Simulation summary

r2SCAN run on an O vacancy near the interface of Al2O3 on In-terminated InP(001), 0.1 Å into the amorphous Al2O3 from interface 1, the upper cation-terminated (001) face of InP against Al2O3 (remark: one site in one model; shallow levels aren't counted; includes a wider rearrangement of the stack; a lower structure may be missing) finished: charge state with minimum formation energy at the InP VBM = 2 e, thermodynamically stable charge state at EF = E_CBM in InP = 0.00 e